TPSS run on ZrVNb₂N₄ [P3m1] finished: D(E) averaged from about 0.2 eV below to about 0.2 eV above EF = 0.270 states/eV per atom
GGA-PBEsol run on Nb₃Al₂ [P4/mbm] finished: D(E) averaged from about 0.2 eV below to about 0.2 eV above EF = 0.403 states/eV per atom, Hill-averaged shear modulus GH = 101.7 GPa, modulus of elasticity (Hill average) = 253.4 GPa, C11 = 283.0 GPa, C12 = 116.5 GPa, C13 = 109.9 GPa
MS1 run on NbRu₂Al [Fm-3m] finished: D(E) averaged from about 0.2 eV below to about 0.2 eV above EF = 0.040 states/eV per atom
DFT-LDA run on cubic perovskite BaNbO₃, 15 GPa finished: D(E) averaged from about 0.2 eV below to about 0.2 eV above EF = 0.217 states/eV per atom, Hill-averaged shear modulus GH = 114.8 GPa, modulus of elasticity (Hill average) = 300.9 GPa, C11 = 507.5 GPa, C12 = 143.9 GPa, C44 = 83.61 GPa
rVV10+SOC run on MnTe₂ [P-3m1], fixed VTe₂ cell finished: D(E) averaged from about 0.2 eV below to about 0.2 eV above EF = 0.690 states/eV per atom, maximum local spin moment = 2.946 μB, magnitude of the largest atomic orbital magnetic moment = 0.069 μB [expt.: unstrained MnTe2 (pyrite, Pa-3): ordered moment = 5 μB (for Mn)]
PBEsol+SOC run on MgFeNi₂C [P4/mmm], uniaxial strain ε = -1.5% along [100] finished: D(E) averaged from about 0.2 eV below to about 0.2 eV above EF = 0.478 states/eV per atom, maximum local spin moment = 0.374 μB, magnitude of the largest atomic orbital magnetic moment = 0.035 μB
SCAN run on Ti3Ge4Si2 [C222] finished: D(E) averaged from about 0.2 eV below to about 0.2 eV above EF = 0.416 states/eV per atom
PBEsol+D3 run on hexagonal close-packed Pb finished: D(E) averaged from about 0.2 eV below to about 0.2 eV above EF = 0.518 states/eV per atom, avg. Fermi velocity vF = 12.33 10⁵ m/s
MS0 run on Zr3Te [Pm-3m], on the lattice of Ti3Te finished: D(E) averaged from about 0.2 eV below to about 0.2 eV above EF = 0.978 states/eV per atom
PBEsol+SOC run on Nb₂MoZn [P4/mmm], uniaxial strain ε = -2.25% along [110] finished: D(E) averaged from about 0.2 eV below to about 0.2 eV above EF = 0.491 states/eV per atom
DFT-LDA run on TaMoSe2Te2 [P3m1], +1.6% biaxial strain in the (0001) plane finished: D(E) averaged from about 0.2 eV below to about 0.2 eV above EF = 0.517 states/eV per atom
r²SCAN run on PdCoO₂ delafossite, +2.4% (0001) biaxial strain finished: D(E) averaged from about 0.2 eV below to about 0.2 eV above EF = 0.129 states/eV per atom, strain energy per atom = 14.40 meV/atom, mean in-plane stress (negative in compression) = 8.981 GPa
vdW-DF-cx run on Hf₂Nb₃N₄ [P-3m1] finished: D(E) averaged from about 0.2 eV below to about 0.2 eV above EF = 0.348 states/eV per atom
DFT-LDA run on Ru₂GaAl [Fm-3m], fixed Co₂GaAl cell finished: D(E) averaged from about 0.2 eV below to about 0.2 eV above EF = 0.635 states/eV per atom, avg. Fermi velocity vF = 6.161 10⁵ m/s
optB88-vdW run on Hf₃Ru₂Ni [P4/mmm], fixed Hf₃Ru₂Ir cell finished: D(E) averaged from about 0.2 eV below to about 0.2 eV above EF = 0.748 states/eV per atom
r2SCAN+SOC run on Au₂In₃ [P-3m1], fixed Ir₂In₃ cell finished: D(E) averaged from about 0.2 eV below to about 0.2 eV above EF = 0.321 states/eV per atom
GGA-PBEsol run on VRh₃ [P6₃/mmc] finished: D(E) averaged from about 0.2 eV below to about 0.2 eV above EF = 0.592 states/eV per atom
WC run on LiCu₂Si [Fm-3m], 10 GPa finished: D(E) averaged from about 0.2 eV below to about 0.2 eV above EF = 0.209 states/eV per atom, avg. Fermi velocity vF = 11.02 10⁵ m/s
vdW-DF-cx run on Ca2Rh3Pd [R-3m], on the lattice of Ca2Rh3Ni finished: D(E) averaged from about 0.2 eV below to about 0.2 eV above EF = 0.749 states/eV per atom
r²SCAN run on LaAg₃Ga [I4mm] finished: D(E) averaged from about 0.2 eV below to about 0.2 eV above EF = 0.663 states/eV per atom, Drude plasma energy ħω_p averaged over directions = 4.775 eV, intraband plasma energy for polarisation parallel to the basal plane = 4.747 eV, ħω_p,c = 4.830 eV, product of resistivity and electron mean free path, averaged over directions = 12.27 10⁻¹⁶ Ω m², resistivity–mean free path product in the basal plane = 11.56 10⁻¹⁶ Ω m²
OFR2 run on hexagonal CoNiP finished: D(E) averaged from about 0.2 eV below to about 0.2 eV above EF = 0.631 states/eV per atom
vdW-DF-cx run on YTiRh2 [P4/mmm] finished: D(E) averaged from about 0.2 eV below to about 0.2 eV above EF = 0.855 states/eV per atom, avg. Fermi velocity vF = 3.039 10⁵ m/s
r²SCAN run on Ta2Ge [I4/mmm], on the lattice of Ta2Sn finished: D(E) averaged from about 0.2 eV below to about 0.2 eV above EF = 0.416 states/eV per atom, avg. Fermi velocity vF = 5.584 10⁵ m/s
HSE run on MgHf₃N₄ [Pm-3m] finished: D(E) averaged from about 0.2 eV below to about 0.2 eV above EF = 0.117 states/eV per atom
r²SCAN run on Be₅Cu [F-43m] finished: D(E) averaged from about 0.2 eV below to about 0.2 eV above EF = 0.148 states/eV per atom, Drude plasma energy ħω_p averaged over directions = 6.272 eV, product of resistivity and electron mean free path, averaged over directions = 11.88 10⁻¹⁶ Ω m²
LAK run on PdAu₂Zn₂ [R-3m] finished: D(E) averaged from about 0.2 eV below to about 0.2 eV above EF = 0.213 states/eV per atom
r²SCAN run on Hf₂ZrN [Immm] finished: D(E) averaged from about 0.2 eV below to about 0.2 eV above EF = 0.533 states/eV per atom, avg. Fermi velocity vF = 3.436 10⁵ m/s
r²SCAN run on YCdGa [P6₃mc], 4 GPa finished: D(E) averaged from about 0.2 eV below to about 0.2 eV above EF = 0.134 states/eV per atom
BLYP+SOC run on Sr₂MnO₂F₂ [I4/mmm], fixed Sr₂CuO₂F₂ cell finished: D(E) averaged from about 0.2 eV below to about 0.2 eV above EF = 0.336 states/eV per atom, maximum local spin moment = 3.013 μB, magnitude of the largest atomic orbital magnetic moment = 0.034 μB
rVV10 run on ZrPt2S2Se4 [P3m1] finished: D(E) averaged from about 0.2 eV below to about 0.2 eV above EF = 0.097 states/eV per atom, Hill-averaged shear modulus GH = 26.86 GPa, modulus of elasticity (Hill average) = 67.04 GPa, C11 = 139.8 GPa, C12 = 40.65 GPa, C13 = 23.04 GPa
GGA-PBEsol run on hcp In finished: D(E) averaged from about 0.2 eV below to about 0.2 eV above EF = 0.475 states/eV per atom, avg. Fermi velocity vF = 13.34 10⁵ m/s
GGA-PBEsol run on antifluorite Be₂Si finished: D(E) averaged from about 0.2 eV below to about 0.2 eV above EF = 0.148 states/eV per atom